Calculated properties

We ran hybrid DFT (HSE06) on Rb2NaAgBr6 (I4/m) and found that its calculated band gap is 0.96 eV.
When CdCl2-type NiCl2 is calculated with hybrid DFT (HSE06), the calculated band gap is 4.22 eV. In experiments on it, the band gap is 4.7 eV.
We ran hybrid DFT (HSE06) on CmTaO4 (P2/c) and found that its calculated band gap is 5.25 eV.
We ran hybrid DFT (HSE06) on LaCrO4Cl (C2/m) and found that its calculated band gap is 2.87 eV.
We ran hybrid DFT (HSE06) on Li3FeF6 (C2/m) and found that its calculated band gap is 5.18 eV.
We ran DFT (r2SCAN) on HfVCo2 (Fm-3m) and found that its calculated band gap is 0.00 eV.
When KAsF6 (F-43m) is calculated with PBE0, the calculated band gap is 9.24 eV.
When CsLi3Te2 (P4/nmm) is calculated with DFT (r2SCAN), the calculated band gap is 2.64 eV.
We ran DFT-PBE on K2WBr6 (Fm-3m) and found that its calculated band gap is 0.00 eV.
We ran DFT (r2SCAN) on Tl2HgGeTe4 (I-42m) and found that its calculated band gap is 0.40 eV.
We ran hybrid DFT (HSE06) on HgReCl6 (P312) and found that its calculated band gap is 2.48 eV.
We ran DFT-PBE on PdPtAl (Pnma) and found that its calculated band gap is 0.00 eV.
We ran DFT-PBE on DyMg7 (R-3m) (remark: 4f levels left out) and found that its calculated band gap is 0.00 eV.
When elpasolite Cs2NaYF6 (Fm-3m) is calculated with hybrid DFT (HSE06), the calculated band gap is 9.45 eV.
We ran hybrid DFT (HSE06) on La2CdSe4 (I-42d) and found that its calculated band gap is 1.94 eV.
We ran hybrid DFT (HSE06) on Lu2TaO4(AsO4) (I-4) and found that its calculated band gap is 6.08 eV.
When CsLiZnS2 (I-4m2) is calculated with DD-RSH-CAM with spin-orbit coupling, the calculated band gap is 4.79 eV.
We ran DFT-PBEsol on AgV3S6 (P31m) and found that its calculated band gap is 0.00 eV.
We ran r2SCAN+U on SrMnOF4 (Imma) and found that its calculated band gap is 2.08 eV.
We ran hybrid DFT (HSE06) on RaBaPbTeO6 (R3) and found that its calculated band gap is 3.12 eV.
We ran r2SCANh on pyrochlore Y2Ti2O7 (Fd-3m) and found that its calculated band gap is 4.21 eV.
We ran hybrid DFT (HSE06) on CaMg8O9 (Immm) and found that its calculated band gap is 6.21 eV.
When FeO (P4_2/mmc) is calculated with r2SCANh, the calculated band gap is 0.83 eV.
When NaLu3ZnO6 (R-3c) is calculated with r2SCANh, the calculated band gap is 5.10 eV.